When a Pt4Pd4Bi(100) slab in I4/mmm, tetragonal (4.2 Å thick) is calculated with DFT-PBEsol, the near-Fermi-level density of states (DOS, window half-width ≈ 0.2 eV) is 1.793 states/eV per atom.

We ran SOGGA on ordered Zr6IrTe1.5Se0.5 in P-6, hexagonal (remark: doubtful: it includes the strain energy of another functional's geometry) and found that its E_form is -0.78 eV atom⁻¹.

We ran vdW-DF-cx on sulfur incorporated on the nitrogen sublattice (site 4 of 7) in Sc4Al3N7 in Cm, monoclinic (substitution level 1/21) and found that its calculated largest spacing between adjacent energy levels near the Fermi level is 0.574 eV and its calculated energy gap between occupied and unoccupied states is 0.000 eV.

We ran HISS+SOC on a La4RuIr(100) slab in Cmmm, orthorhombic (4.7 Å thick) (remark: doubtful: it includes the strain energy of another functional's geometry) and found that its γ_surf is 0.80 J m-2.

We ran DFT-r2SCAN on a ScAsSe(001) slab in Pnma, orthorhombic (4.5 Å thick) and found that its γ_surf is 0.36 J m-2.

When ordered GaP0.5As0.5 in Pmc21, orthorhombic is calculated with DFT-r2SCAN, the average volume per atom is 21.4 A^3/atom.

When copper incorporated on the platinum sublattice in CrPt2Au in P4/mmm, tetragonal (substitution level 1/16) is calculated with BEEF-vdW (remark: doubtful: it includes the strain energy of another functional's geometry), the substitution energy is 0.24 eV.

When a neutral silver-on-yttrium antisite (next to 5 Ag and 3 Ga) in Y4Ag3Ga in R-3m, rhombohedral (pure-element reservoirs, 32-atom supercell) is calculated with DFT-HSE06 (remark: doubtful: it includes the strain energy of another functional's geometry), the E_form is 1.15 eV.

When In2GaNSb2 in P3m1, trigonal is calculated with MS1, the near-Fermi-level density of states (DOS, window half-width ≈ 0.2 eV) is 0.198 states/eV per atom.

When a sheet of HfPbS2Te2 is calculated with DFT-r2SCAN, the cell parameter a is 3.954 Å, the lattice parameter b is 6.813 Å, the ⟨dNN⟩ is 2.673 Å, the separation of the outermost nuclei along the surface normal is 3.757 Å and the average distance between Pb and its 4 nearest neighbours is 2.812 Å.

When a neutral palladium vacancy (site 1 of 2) in IrPd3 in I4/mmm, tetragonal (32-atom simulation cell, Ir-rich chemical potentials) is calculated with PET-OMAD-S (machine-learned potential), the E_form is 1.69 eV.

When gallium incorporated on the germanium sublattice (6-fold site) in titanite-type CaGe2O5 in C2/c, monoclinic (substitution level 1/8) is calculated with DD-PBE0 (remark: doubtful: the run may have ended in a false, metastable or unconverged electronic or spin state), the largest single-site spin moment (m_max) is 0.332 μ_B.

We ran SG4 on selenium incorporated on the phosphorus sublattice in PdWP2 in P63/mmc, hexagonal (substitution level 1/16) and found that its substitution energy is 0.61 eV.

We ran PET-OMat-S (machine-learned potential) on NiAu4Cu2 in I4/mmm, tetragonal and found that its E_form is 0.01 eV atom⁻¹.

We ran HSE12s on the (110) surface of Lu4Hf3O12 in P-1 (7.8 Å film) (remark: doubtful: it includes the strain energy of another functional's geometry) and found that its γ_surf is 1.32 J m-2.

We ran DFT-PBEsol on Ir substituting for Pt in Pt2In3 in P-3m1 (1 in 12) and found that its substitution energy is 0.77 eV.

When NbVCrCo in I4/mmm is calculated with BEEF-vdW, the net spin moment is 0.27 Bohr magnetons per atom.

When the (100) surface of Sc2Ti2Ge2N in I4/mmm (10.0 Å film) is calculated with DFT-r2SCAN, the γ_surf is 1.70 J m-2.

We ran HISS on Ga2Al2N3P in R3m, rhombohedral and found that its calculated bandgap energy is 0.00 eV.

We ran TM on a SnSi6C(010) slab in Cm, monoclinic (9.1 Å thick) and found that its electron work function is 4.69 eV.

We ran rVV10 on a sheet of FeGeOSe in Pca21, orthorhombic (layer number N = 1) (remark: not the ground state) and found that its electron work function is 4.40 eV.

When lead incorporated on the silicon sublattice in Nb5Cu4Si4 in I4/m, tetragonal (substitution level 1/12) is calculated with DFT-r2SCAN, the cell parameter a is 10.25 Å, the c lattice constant is 3.625 Å, the average of the 9 shortest interatomic distances from the doping site is 2.719 Å and the change in cell volume per atom is 2.348 %.

We ran DFT-PBEsol on Co2Mn3O8 in C2/m, monoclinic (remark: doubtful: the moment doesn't fit the electron count, so bands are partly filled on this k-mesh) and found that its near-Fermi-level density of states (DOS, window half-width ≈ 0.4 eV) is 0.485 states/eV per atom, its spin polarisation in the vicinity of the Fermi level is 56.05 % and its largest single-site spin moment (m_max) is 2.442 μ_B.

We ran DFT-HSE06 on WGe2 in I4/mmm, tetragonal and found that its near-Fermi-level density of states (DOS, window half-width ≈ 0.4 eV) is 0.150 states/eV per atom.